Simulation summary

crystal; symmetry; system; theory; remark; result
non-resonant production of the fragment ion pair Rh⁻ + NH3⁺ by electron impact on gaseous Rh(NH3); -; -; ωB97M-V//ωB97X-D3(BJ); "not checked against measurements; an atom's spin-orbit lowering may be too small"; Eth (thermochemical, 0 K) 10.16 eV
the aqueous cleavage of the Si-N bond of Si(NH2)2(OH)-NHSiH3 (a cluster model of silicon nitride) by HF with H3PO4; -; 3 further explicit waters, etchant at 1 mol/L, its parts already together, associative path; ωB97M-V/SMD//B3LYP-D4; "this method missed its lab check; the vibrations don't confirm a saddle; probably overstates the barrier, as another protonated group would leave first; ωB97M-V's Si-N barriers are far below those from measured etch rates"; "in vacuo electronic energy contribution to the free energy of activation at 25 °C 136.4 kJ mol⁻¹; ΔΔG‡_solv (continuum model, 25 °C) -68.7 kJ mol⁻¹; ΔZPVE term in ΔG‡ (25 °C) 0.9 kJ mol⁻¹; thermal enthalpy part of the Gibbs energy barrier at 25 °C -2.1 kJ mol⁻¹; entropy term (-TΔS) of the free energy barrier at 25 °C 3.0 kJ mol⁻¹"
pentamolybdenum trisilicide (Mo5Si3); I4/mcm; off-center Cl on the Mo site, the 4b Mo site; PBEsol + defect scattering theory; not checked against measurements; Tr(Δρ0)/(3c) (c → 0) 55.4 μΩ cm per at.%
O-site vacancy in 5:1 Ga:Zn amorphous oxide (cation atomic ratio); -; mean over sites; HSE06 (relaxed in HSE06); "a learned potential made the glass; not checked against measurements; the RPA puts such levels lower in energy"; "(2+/0) charge transition level below the CBM 0.53 eV; EC − ε(+2/0) after any downhill hop in each charge state 0.45 eV; depth of the +2/0 charge-transition level below the conduction-band minimum, same site for both charge states 0.71 eV"
amorphous SiO2 surface with an OH density of 4.1 nm⁻²; -; "tetrakis(tert-butoxo)hafnium adsorbed on a full inhibitor layer of acetic acid (bound by AcOH + OH* → C2H3O2* + H2O; 3.4 per nm²), 1.45 nm² cell"; rev-vdW-DF2//r2SCAN+rVV10; "not checked against measurements; one patch of a glass that a learned potential made; the slab has a lower form"; molecular adsorption energy (negative if bound) -0.99 eV
dissociative ionization of gaseous TeBr4 into TeBr3 + Br⁺ + 2 e⁻ by electron impact; -; -; B2GP-PLYP-D3(BJ)//ωB97X-D3(BJ); not checked against measurements; Eth (thermochemical, 0 K) 13.49 eV
ion-pair production in the gas phase (e + NbFCl4 → NbFCl3⁺ + Cl⁻ + e); -; -; PBE0-D3(BJ)//ωB97X-D3(BJ); not checked against measurements; Eth (thermochemical, 0 K) 7.41 eV
multilayer MoS2 (layers: 5, stacking: AbA BaB AcA BaB AbA); -; sites lettered from the bottom, anions in capitals; optB86b-vdW; not checked against measurements; "lattice constant a (taken from the isolated layer and kept fixed) 3.161 Å; interlayer binding energy per unit area per interface 25.28 meV/Å^2; change in electrostatic potential from the bottom vacuum to the top vacuum 0.0 mV; perpendicular 2D polarization P⊥ (positive from bottom to top) 0.000 pC/m"
O-covered Mo(110) (0.50 ML, threefold sites, 2×1); -; Hf atom (bonded to 12 C) of intact adsorbed HfCp2Me2, coverage 0.89 per nm²; r2SCAN+rVV10; at best metastable, as a reacted form is lower; "min. Hf-C bond distance 2.24 Å; maximum bond distance r_max(Hf–C) 2.52 Å; vertical position with respect to the top non-H surface atom prior to adsorption 3.3 Å"
free-standing (111) slab of polar orthorhombic (Pca21) HfO2 with 2 cation layers; -; polar axis c, with 1 × (OH⁻ added on the positive face and H⁺ added on the negative face) per 45 Å² cell; one-shot HSE06 on r2SCAN+rVV10 orbitals and geometries; "not checked against measurements; sensitive to the arrangement of H; the k-mesh can miss a band edge"; "IP of the P+ surface 7.82 eV; ionisation potential at the negatively polarised face 7.05 eV; electron affinity χ of the positively poled surface 2.11 eV; electron affinity (EA) on the face with negative polarisation charge 1.33 eV; calculated VBM–CBM gap (counting any surface states) 5.7 eV"
gas-phase ion-pair formation e⁻ + GeMe(NMe2) → Ge(NMe2)⁺ + CH3⁻ + e⁻; -; -; PBE0-D3(BJ)//ωB97X-D3(BJ); not checked against measurements; Eth (thermochemical, 0 K) 9.22 eV
Al_Ta substitutional defect in amorphous Ni50Ta50; -; mean over sites; RPBE on r2SCAN geometries; "not checked against measurements; a learned potential made the glass; only 2 sites gave a value; sites were chosen for an easy hop of the host's atom"; "energy gained on bringing a Ta vacancy from far away to a neighbouring site 0.02 eV; energy barrier for hopping into an adjacent Ta vacancy 0.29 eV"
monoclinic HfO2(010) sandwiched between W(110) electrodes with 5.6 additional O atoms/nm²; -; "W atom (bonded to 1 O at 2.04 Å and 10 W at 2.71 to 3.18 Å; bonded to the added O; 4.4 Å into the electrode from the electrode's outer plane) at interstitial O (3.5 Å into the electrode from the electrode's outer plane) in a stack"; LAK ΔSCF on r2SCAN geometries; "atoms' shifts narrowly missed their lab check; one small model of the interface"; W 4f core-level shift relative to the same atom in the defect-free structure 0.20 eV
4H-SiC; P63mc; Pt on Si's site, 4H polytype, hexagonal (h) Si site, charge -1, 3 unpaired electrons, no free-carrier scattering, 1e20 defects/cm³, averaged over directions; HSE06 (partly with r2SCAN force constants) + T-matrix and Boltzmann transport; "the same calculation in r2SCAN missed its lab check on dopants that give free carriers; the defect's scattering is probably a little low; leaves out scattering by the defect's spin or reorientation; from a small supercell, whose images affect the defect strongly"; "κL (300 K, boundary MFP 20 nm) 26.0 W/(m K); κL (300 K, boundary MFP 100 nm) 56.5 W/(m K); κL (300 K, boundary MFP 1000 nm) 89.1 W/(m K)"
the reaction CH3C(CH2)C(CH2)(CH3)O* + O* → CH3C(CH)C(CH2)(CH3)O* + OH* on Ru(0001); -; -; harmonic transition-state theory on RPBE//rev-vdW-DF2; -; "common logarithm of the rate constant of the forward reaction in s⁻¹ per site, at 200 °C and unit coverages -2.1; common logarithm of the rate constant of the forward reaction in s⁻¹ per site, at 300 °C and unit coverages 0.6; common logarithm of the rate constant of the forward reaction in s⁻¹ per site, at 400 °C and unit coverages 2.5; log₁₀(k_−1/s⁻¹), reverse step, per site with θ = 1 for each reacting adsorbate, T = 300 °C 4.4"
Pt_3 on clean distorted-cubic TaN(100); -; unreacted with the surface; r2SCAN+rVV10; "this method missed its lab check; the slab's magnetism may be an artefact; a soft, vacancy-free slab, unlike the real crystal"; energy of the heaped or upright form less the flat-lying form 1.26 eV
Y2Si2O7 in the amorphous state; -; reaction Si-O + H2O → Si-OH + H-O of one molecule with one Si-O bond, at one 1.62 Å bond picked for a low transition state, with the attacked Si bonded to 4 O, and the leaving O to 1 Si and 2 Y at angles of 94° and 126° to the bond, at the transition state; r2SCAN+rVV10; "a learned potential made the glass; other bonds change too; the attacked bond doesn't fully break"; "imag. freq. (rest of host fixed) 87 1/cm; distance of the departing oxygen atom from the attacked silicon atom 1.71 Å; distance from the molecule-derived O to the attacked Si site 2.16 Å; O(molecule)–H(transferred) distance 1.73 Å; distance between the leaving O and the transferred H 1.00 Å"
tantalum heminitride (Ta2N); P-3m1; randomly distributed Si_Ta substitutional defects, 3.0 per 100 lattice sites, or 5% of the Ta sites; PBEsol; many defects may have changed form on relaxing; "D_calc 15.3 g/cm3; ΔV/V0 vs. the defect-free crystal with equal site count (uncertainty ≥ 0.5 percentage points) -0.6 %"
antipolar Pbca-Hf0.5Zr0.5O2 with 6.25% of the host cations replaced by titanium; -; stress-free, one quasi-random Hf15Zr15Ti2O64 cell; r2SCAN+rVV10; not checked against measurements; energy above the polar orthorhombic phase (Pca2_1) -13.9 meV per formula unit
the reaction PFO* → PO* + F* on Ir(111); -; -; r2SCAN+rVV10//rev-vdW-DF2; not checked against measurements; reaction energy for separately adsorbed reactants and products 0.67 eV
gas-phase reaction MoOCl4 + B(OH)(OSiH3)2 → Mo(OB(OSiH3)2)(OH)Cl4; -; "second reactant: a molecular model of boron's hydroxyl; surface modeled: silica"; ωB97X-D3(BJ); -; "molar reaction entropy ΔrS at T = 298 K and p = 1 bar -175.6 J/(mol K); ΣZPE(products) − ΣZPE(reactants) 0.8 kJ mol⁻¹"
Be and Si co-doped wurtzite GaN (12.5% and 12.5% of cation sites, respectively); -; stress-free, one quasi-random Ga36Be6Si6N48 cell; r2SCAN+rVV10; -; "Ga effective coordination number 3.9; mean interatomic distance from Ga to its bonded neighbors 1.933 Å; Si effective coordination number 3.9; mean interatomic distance from Si to its bonded neighbors 1.771 Å; Be effective coordination number 3.8; mean interatomic distance from Be to its bonded neighbors 1.793 Å"
interstitial Li impurity in hydrogenated silicon carbonitride dielectric (amorphous SiCN:H, [H] = 39 at.%); -; charge +1, mean over cells; RPA on r2SCAN's orbitals; "not checked against measurements; the glass is a bond-switching model; from 1 of 4 cells"; correction to the r2SCAN barrier for migrating 10 Å from the lowest-energy site 0.04 eV
gallium(III) antimonide (GaSb); F-43m; Sb_Ga at the ISF on the (111) plane, charge 0; r2SCAN; -; "QTAIM charge of Sb in the site adjacent to the fault plane 0.18 e; nearest-neighbour distance of Sb at the site closest to the fault plane 2.947 Å; net atomic charge of Sb from Bader analysis, far from the fault 0.18 e; shortest bond length of Sb in the bulk-like region away from the fault 2.934 Å; defect relaxation volume away from the fault, in the bulk-like region 23.7 Å³"